Computed values

LDA predicts that the (100) AuKTe2 surface (P4/mbm, #127) (16.1-Å-thick slab) (remark: doubtful: it includes the strain energy of another functional's geometry) has a surface formation energy of 0.2 J/m2. LDA gives Sn4Ti6Zr (R-3m, #166) an average DOS within approximately ±0.4 eV of the Fermi level of 1.089 states/eV per atom. HSE predicts that the (110) AlMo2Ti surface (F-43m, #216) (11.0-Å-thick slab) has an average DOS within approximately ±0.2 eV of the Fermi level of 0.490 states/eV per atom. GW (G₀W₀@r²SCAN) predicts that a sheet of TeAsI (P21/m) (2 layers) has a calculated minimum direct band gap of 1.765 eV. r²SCAN+D3(BJ)-ATM gives the (110) MoV3 surface (Cmcm, #63) (4.9-Å-thick slab) a work function of 3.9 eV. r²SCAN+D3(BJ)-ATM gives a neutral phosphorus vacancy (site 6 of 6) in AlIn2P3 (Pm, #6) (24-atom host supercell, chemical potentials taken from the elemental phases) an E_f of 3.6 eV. GGA-PBEsol gives a neutral magnesium vacancy in ordered Mg0.5Hg0.5S (R-3m, #166) (28-atom simulation cell) a calculated max. energy gap near E_F of 1.513 eV and a calculated E_LUMO − E_HOMO of 0.000 eV. AM05 predicts that germanium replacing indium in ordered AuIn0.5Al1.5 (P-4m2, #115) (1/4 substitution) has an average DOS within approximately ±0.4 eV of the Fermi level of 0.284 states/eV per atom. GGA-PBEsol gives the (100) PtCuSrGe2 surface (I-4m2, #119) (6.4-Å-thick slab) (remark: doubtful) an average DOS within approximately ±0.2 eV of the Fermi level of 0.548 states/eV per atom. GGA-PBEsol predicts that yttrium replacing indium in orthorhombic InLaO3 (Pnma, #62) (1/8 substitution) has a calculated max. energy gap near E_F of 3.145 eV and a calculated E_LUMO − E_HOMO of 3.145 eV. LDA gives Ge4SeTe2S (Cm) (remark: doubtful: it includes the strain energy of another functional's geometry) a formation energy of -0.2 eV per atom. SCAN gives a neutral Ga vacancy (site 2 of 2) in Ga3AlN4 (I-42m) (32-atom cell) a calculated max. energy gap near E_F of 1.203 eV and a calculated E_LUMO − E_HOMO of 0.000 eV. Measurements on Al0.25Ga0.75N (alloy) find an optical gap of 4.2 eV (film, nanostructure, 10 K, approximate absorption edge, waveguide layer in GaN quantum dot heterostructure, photoluminescence excitation). rVV10 gives a sheet of CdI2 (P-3m1) (4 layers) an electron effective mass of 0.50 m_e. revTPSS gives SnPbO3 (C2/m, #12) a median of the optical transition energies of 6.110 eV. HSE gives a neutral antimony vacancy (site 2 of 3) in Ga3AsSb2 (Pmm2, #25) (24-atom simulation cell) (remark: doubtful) a total magnetization of the cell of 0.500 μ_B and a maximum local spin moment of 0.074 μ_B. GGA-PBEsol gives Cu2PS4 (I-42m, #121) a frequency of the lowest Γ-point optical mode (negative values denote imaginary frequencies) of 96.96 cm^-1. GGA-PBEsol gives InGdO3 (Pnma, #62) a cell parameter a of 5.844 Å, a length of lattice vector b of 8.116 Å and a c of 5.517 Å. GGA-PBEsol predicts that Ga2IrSc (Cmcm, #63) has a Debye temperature derived from elastic moduli of 253.4 K. MACE-MPA-0 (machine-learned potential) predicts that CoNbSi (P4/nmm, #129) has a frequency of the lowest Γ-point optical mode (negative values denote imaginary frequencies) of 117.5 cm^-1. r²SCAN+D3(BJ)-ATM gives an isolated sheet of ordered Hf0.6Zr0.4Se2 an E_vac − E_VBM of 5.9 eV. HSE gives the (11-20) AgNiF2 surface (R-3m, #166) (4.4-Å-thick slab) a calculated band gap E_g of 0.0 eV. GGA-PBEsol predicts that lead replacing indium (site 2 of 2) in In3AuPd12 (P4/mmm, #123) (1/6 substitution) has a ΔE_sub of 0.7 eV. HSE predicts that a (100) surface slab of Sn2ZnPdSr (around 9 Å in thickness, indices relative to the ordered structure's axes, outermost Pd exchanged for Au) has a calculated band gap E_g of 0.0 eV. r²SCAN+SOC gives Mo4TaTi (Cmmm, #65) (remark: doubtful: it includes the strain energy of another functional's geometry) a formation energy of -0.2 eV per atom.